Computed values

CuCN in R3m by MACE-MPA-0+D3(BJ) (machine-learned potential) → elastic tensor component C11 13.72 GPa, elastic tensor component C12 9.33 GPa, elastic tensor component C13 5.46 GPa, elastic tensor component C33 536.4 GPa, elastic tensor component C44 -4.60 GPa
Ru₂Ni₄CoCu in C222 by HSE06 → atomic volume 11.2 Å3/atom
GaB₂NSb₂ in P3m1 by rMS-RPBEl → average DOS within approximately ±0.2 eV of the Fermi level 0.085 states/eV per atom
Y₂TaCo₂ in Immm by SOGGA → atomic volume 18.5 Å3/atom